Computed values

La3AcO4Cl4 (Pmm2)
functional: r²SCAN+SOC
valence spin splitting: 58 meV
conduction spin splitting: 0.00 meV

AgHgPO4 (Fdd2)
functional: r²SCAN+SOC
valence spin splitting: 17 meV
conduction spin splitting: 0.00 meV
conduction spin splitting coefficient α: 0.09 eV Å

cesium lanthanum zinc bromide (CsLaZn2Br8) (R-3)
functional: r²SCAN+SOC
valence spin splitting: 0.00 meV
valence spin splitting coefficient α: 0.00 eV Å
conduction spin splitting: 0.00 meV
conduction spin splitting coefficient α: 0.00 eV Å

cesium cadmium protactinium oxide (Cs3Cd2PaO6) (P-3m1)
functional: r²SCAN+SOC
valence spin splitting: 0.00 meV
valence spin splitting coefficient α: 0.00 eV Å
conduction spin splitting: 0.00 meV
conduction spin splitting coefficient α: 0.00 eV Å

NaInCr2O8·2H2O (C2/m)
functional: r²SCAN+SOC
valence spin splitting: 0.00 meV
valence spin splitting coefficient α: 0.00 eV Å
conduction spin splitting: 0.00 meV
conduction spin splitting coefficient α: 0.00 eV Å

CaMg2Al6O12 (P-6)
functional: r²SCAN+SOC
valence spin splitting: 1 meV
conduction spin splitting: 0.00 meV

C15H12N2OS (P-1)
functional: r²SCAN+SOC
valence spin splitting: 0.00 meV
valence spin splitting coefficient α: 0.00 eV Å
conduction spin splitting: 0.00 meV
conduction spin splitting coefficient α: 0.00 eV Å

K2ZnSi2O6 (C2221)
functional: r²SCAN+SOC
valence spin splitting: 0.00 meV
conduction spin splitting: 0.00 meV

CsNaSeCl6 (P312)
functional: r²SCAN+SOC
valence spin splitting: 6 meV
conduction spin splitting: 160 meV

ZnMoTeO6 (P2_12_12)
functional: r²SCAN+SOC
valence spin splitting: 15 meV
conduction spin splitting: 26 meV
conduction spin splitting coefficient α: 0.34 eV Å

indium gallium aluminum oxide (InGa2AlO6) (C2/c)
functional: r²SCAN+SOC
valence spin splitting: 0.00 meV
valence spin splitting coefficient α: 0.00 eV Å
conduction spin splitting: 0.00 meV
conduction spin splitting coefficient α: 0.00 eV Å

CdH2SCl2 (Cmc2_1)
functional: r²SCAN+SOC
valence spin splitting: 3 meV
conduction spin splitting: 0.00 meV

calcium scandium niobium oxide (Ca2ScNbO6) (P2_1/c)
functional: r²SCAN+SOC
valence spin splitting: 0.00 meV
valence spin splitting coefficient α: 0.00 eV Å
conduction spin splitting: 0.00 meV
conduction spin splitting coefficient α: 0.00 eV Å

Nb(AsF6)F4 (P-1)
functional: r²SCAN+SOC
valence spin splitting: 0.00 meV
valence spin splitting coefficient α: 0.00 eV Å
conduction spin splitting: 0.00 meV
conduction spin splitting coefficient α: 0.00 eV Å

C11H11ClNO5Re (Pc)
functional: r²SCAN+SOC
valence spin splitting: 4 meV
conduction spin splitting: 0.00 meV

C12H8FeN2 (P2_1/m)
functional: r²SCAN+SOC
valence spin splitting: 0.00 meV
valence spin splitting coefficient α: 0.00 eV Å
conduction spin splitting: 0.00 meV
conduction spin splitting coefficient α: 0.00 eV Å